Simulation summary

Crystal  Space group  System  Method  Result
cubic SrZrO3  Pm-3m  -  SCAN  CBM effective mass 0.51 m_0
B4N3P  #187  -  DFT-LDA  hole effective mass m_h* harmonically averaged over directions 0.077 m_0; Hill shear modulus 65.89 GPa; Hill Young's modulus E_H 164.8 GPa; stiffness matrix element C11 643.5 GPa; stiffness matrix element C12 208.0 GPa
nickel diantimonide (NiSb2)  #58  (010) in-plane biaxial strain of -1.5%  DFT (PBE)  longest Ni bond length in the first coordination shell 2.572 Å; strain along the (010) plane normal 0.868 %
HfTiVN3  #156  -  PET-MAD-S 1.6 (machine-learned potential)  bulk modulus 243 GPa